Simulation summary

Crystal  Symmetry  System  Method  Remark  Result
added magnesium atom in amorphous SiO2 of low density  -  EF = (E_VBM + E_CBM)/2  PBEsol on r2SCAN geometries  not checked against measurements; the glass is a bond-switching model  most stable charge state 2 e
Ni_i in a-SiN:H ([H] = 20 at.%)  -  EF = (E_VBM + E_CBM)/2  r2SCAN+rVV10 on r2SCAN geometries  not checked against measurements; the glass is a bond-switching model  most stable charge state 0.00 e
an extra Cu atom in amorphous Ta3N5  -  Fermi level at mid-gap  r2SCAN+rVV10 on r2SCAN geometries  not checked against measurements; a learned potential made the glass  most stable charge state 1 e
Ge  Fd-3m  interstitial F at the 30° Shockley partial, Burgers vector 1/6⟨112⟩, line along ⟨110⟩, glide plane (111), core structure: glide set, with its core atoms paired along the line, one defect per 16.1 Å of line  HSE06 on r2SCAN geometries  not checked against measurements; an electronic state is unsure  most stable charge state (at the core, Fermi level at mid-gap) -1 e; most stable charge state (in the bulk, Fermi level at mid-gap) -1 e; transition level above the bulk valence band (+1/-1, at the core) 0.15 eV; transition level above the bulk valence band (+1/-1, in the bulk) 0.14 eV
SiC  P63mc  interstitial H at the threading edge (a-type) dislocation, 4H polytype, b = 1/3⟨11-20⟩, line direction [0001], slip plane (1-100), lowest-energy core found, defect spacing 10.1 Å along the line  HSE06 on r2SCAN geometries  not checked against measurements  most stable charge state (at the core, Fermi level at mid-gap) -1 e; most stable charge state (in the bulk, Fermi level at mid-gap) 1 e; transition level above the bulk valence band (+1/0, at the core) 1.20 eV; transition level above the bulk valence band (0/-1, at the core) 1.56 eV; transition level above the bulk valence band (+1/-1, in the bulk) 1.78 eV
Sr atom dissolved interstitially in amorphous InGaZnO4  -  EF = (E_VBM + E_CBM)/2  r2SCAN+rVV10 on r2SCAN geometries  not checked against measurements; a learned potential made the glass  most stable charge state 2 e
an extra Mo atom in borosilicate glass with four B to 15 Si  -  Fermi level at mid-gap  DD-PBE0 on r2SCAN geometries  not checked against measurements; the glass is a bond-switching model  most stable charge state 1 e
Al atom dissolved interstitially in amorphous Si2N2O  -  EF = (E_VBM + E_CBM)/2  DD-PBE0 on r2SCAN geometries  not checked against measurements; a learned potential made the glass; the guest binds to a flaw of the glass in some cells  most stable charge state 1 e
amorphous silicon oxycarbide with 9% C and without H, containing one interstitial Li atom  -  EF = (E_VBM + E_CBM)/2  r2SCAN+rVV10 on r2SCAN geometries  not checked against measurements; the glass is a bond-switching model  most stable charge state 1 e
extra copper atom in amorphous SiOₓ where x = 1.75  -  EF = (E_VBM + E_CBM)/2  HSE06 on r2SCAN geometries  not checked against measurements; the glass is a bond-switching model  most stable charge state 1 e
one Zn interstitial in porous carbon-doped oxide (SiCOH) with a methyl-to-Si ratio of 2/3  -  EF = (E_VBM + E_CBM)/2  DFT-r2SCAN  not checked against measurements; the glass is a bond-switching model; no lower charge was tried  most stable charge state 0.00 e
one Ru interstitial in carbon-doped oxide (SiCOH) with one in four bridges being CH2  -  EF = (E_VBM + E_CBM)/2  r2SCAN+rVV10 on r2SCAN geometries  not checked against measurements; the glass is a bond-switching model  most stable charge state 0.00 e
one Co interstitial in porous carbon-doped oxide (SiCOH) with a methyl-to-Si ratio of 2/3  -  EF = (E_VBM + E_CBM)/2  r2SCAN+rVV10 on r2SCAN geometries  not checked against measurements; the glass is a bond-switching model; a higher charge may be more stable  most stable charge state 1 e
Si  Fd-3m  Sn on Si's site at the perfect screw dislocation, Burgers vector 1/2⟨110⟩, line along ⟨110⟩, core structure: glide set, reconstructed with a double period, one defect per 15.4 Å of line  HSE06 on r2SCAN geometries  not checked against measurements  most stable charge state (at the core, Fermi level at mid-gap) 0.00 e; most stable charge state (in the bulk, Fermi level at mid-gap) 0.00 e
Na atom dissolved interstitially in amorphous Y2Si2O7  -  EF = (E_VBM + E_CBM)/2  HSE06 on r2SCAN geometries  not checked against measurements; a learned potential made the glass  most stable charge state 1 e
Zn atom dissolved interstitially in amorphous TiO2  -  EF = (E_VBM + E_CBM)/2  PBEsol on r2SCAN geometries  not checked against measurements; a learned potential made the glass  most stable charge state 2 e